Simulation summary

Within PBEsol0, BaAg2SiSe2Te2 (No. 42) is found to have a theoretical energy gap of 1.84 eV.
MgY2Ni4Ge3 (No. 115) was studied in OFR2 (remark: doubtful: it includes the strain energy of another functional's geometry), where its formation energy from the elements equals -0.63 eV atom⁻¹.
In2Pd6B (No. 225) was studied in mBEEF, where its formation energy from the elements equals -0.55 eV atom⁻¹.
Within LDA, Ga2SbAs (No. 46) (remark: doubtful: it includes the strain energy of another functional's geometry) is found to have an energy relative to the Cmmm ordering of 14.25 meV per atom.